AgCu3O6Pd2 (space group Pmna, #53)
functional: r²SCAN
remark: the magnetic order is undecided
total magnetic moment per atom: 0.08 Bohr magnetons per atom

GaPt3Zn2 (space group Pmmm, #47)
functional: optB86b-vdW
total magnetic moment per atom: 0.00 Bohr magnetons per atom

LaO6Ta3 (space group P63/mcm, #193)
functional: HSE
total magnetic moment per atom: 0.00 Bohr magnetons per atom

ZnAl2As2Te (space group Cmc21)
functional: r²SCAN+rVV10
total magnetic moment per atom: 0.00 Bohr magnetons per atom